DFT results

* single nickel adatom on copper (100) subjected to 1.5% in-plane biaxial compression: r2SCAN+rVV10 adatom–Cu bond length (shortest) at the lowest-barrier diffusion transition state 2.28 Å, height above the topmost atom of the clean surface at the saddle point of the lowest-barrier hop 1.82 Å, Bader charge at the saddle point of the lowest-barrier hop 0.07 e, adatom spin moment magnitude (Hirshfeld) at the lowest-barrier hopping saddle point 1.11 μB